Computed values

Q: What does r2SCAN+rVV10 give for BiSb2 (Cm)?
A: The elastic constant (C46) is -12.1 GPa.

Task: estimate the DFT (r2SCAN) result for Sc3IrGa2 (#123).
Answer: interband ε2 (3 eV) 12 and interband ε2 (5 eV) 11

Q: What does DFT (r2SCAN) give for Na3MnSc2S6 (C2/m)?
A: The net magnetic moment is 0.33 μB/atom.

Task: estimate the r2SCAN+rVV10 result for Ba2CuZrS5 (#36).
Answer: electrons per atom (filled shells, Ba 5p) 6.0, band centre from the Fermi level (filled shells, Ba 5p) -12.11 eV, electrons per atom (filled shells, Cu 3d) 9.5, band centre from the Fermi level (filled shells, Cu 3d) -2.32 eV, electrons per atom (filled shells, Zr 4d) 2.6 and electrons per atom (filled shells, S 3p) 5.0

Task: estimate the r2SCAN+rVV10 result for Sr2Au2Bi (#71).
Answer: interband ε2 (0.5 eV) 6.3, interband ε2 (0.75 eV) 6.2, interband ε2 (1 eV) 9.1, interband ε2 (1.25 eV) 12, interband ε2 (1.5 eV) 18 and interband ε2 (2 eV) 19

Q: What does DFT (r2SCAN) give for Cu4GaGe (#63)?
A: The field gradient Vzz (Ga) is -7.45 ×10²¹ V/m², the field gradient's asymmetry (Ga) is 0.26, the quadrupole coupling size (Ga) is 30.8 MHz, the highest NQR line (Ga) is 15.6 MHz, the field gradient Vzz (Ge) is 5.29 ×10²¹ V/m² and the field gradient's asymmetry (Ge) is 0.50.

Task: estimate the r2SCAN shifted to the HSE06 gap result for LaCoN3 (#12).
Answer: calculated onset above band gap 0.49 eV, onset of direct absorption at 10 per μm 1.93 eV and efficiency of an ideal solar cell 0.5 μm thick by direct absorption 17.9 %

Task: estimate the DFT (r2SCAN) result for Zr4NiPd (#65).
Answer: formation energy -0.34 eV/atom

Task: estimate the hybrid DFT (HSE06) result for MnGa2Br2Cl6 (#12).
Answer: sizes of the largest moments within atomic spheres (Mn) 4.51 μB

Q: What does r2SCAN+U give for K2NaPuF6 (#14)?
A: The volume is 17.3 Å³/atom.

Task: estimate the DFT (r2SCAN) result for the 193Ir Mössbauer spectrum of VNiIr6 (Fmmm).
Answer: mean isomer shift against Ir metal 0.48 mm/s

Q: What does DFT (r2SCAN) give for NdNiGe3 (#65)?
A: The states at the Fermi level is 0.26 per eV per atom.